{"compound": "TmSnGe", "space_group": "Cmcm", "method": "r²SCAN", "stiffness matrix element C44 [GPa]": 44.1, "stiffness matrix element C55 [GPa]": 76.5, "stiffness matrix element C66 [GPa]": 49.6}
{"compound": "TlErP2Se6", "space_group": "P21", "method": "r²SCAN+rVV10", "stiffness matrix element C44 [GPa]": 21.6, "stiffness matrix element C55 [GPa]": 12.7, "stiffness matrix element C66 [GPa]": 19.9, "stiffness matrix element C15 [GPa]": 0.3, "stiffness matrix element C25 [GPa]": 2.4, "stiffness matrix element C35 [GPa]": 3.5}
{"compound": "BaAg2ZnF8", "space_group": "P-1, no. 2", "method": "r²SCAN", "stiffness matrix element C11 [GPa]": 64.2, "stiffness matrix element C12 [GPa]": 44.2, "stiffness matrix element C13 [GPa]": 43.0, "stiffness matrix element C22 [GPa]": 85.2, "stiffness matrix element C23 [GPa]": 44.1, "stiffness matrix element C33 [GPa]": 75.2}
{"compound": "C8H3BrO4Zn", "space_group": "P21/c, no. 14", "method": "r²SCAN+rVV10", "stiffness matrix element C44 [GPa]": 22.2, "stiffness matrix element C55 [GPa]": 5.9, "stiffness matrix element C66 [GPa]": 13.8, "stiffness matrix element C15 [GPa]": 2.4, "stiffness matrix element C25 [GPa]": -4.0, "stiffness matrix element C35 [GPa]": 3.2}